Simulation summary

Task: estimate the DFT (r2SCAN) result for barium copper phosphide (BaCu10P4) [No. 12].
Answer: number of 5p electrons per barium atom in filled states 6.0, Ba 5p-band center vs. EF (occupied states) -13.39 eV, number of 3d electrons per copper atom in filled states 9.7, Cu 3d-band center vs. EF (occupied states) -3.27 eV, number of 3p electrons per phosphorus atom in filled states 4.4 and P 3p-band center vs. EF (occupied states) -4.19 eV

Task: estimate the hybrid DFT (HSE06) result for YCoB5O10 [P21/c].
Answer: calculated smallest valence-to-conduction band separation at the same k-point 5.05 eV